First-principles data

formula, case, functional, d_NN(Ag–Al) at q = +1 [Å], d_NN(Ag–Al) at q = 0 [Å]
cubic aluminium arsenide, interstitial Ag atom (Ag_i), r²SCAN, 2.58, 2.55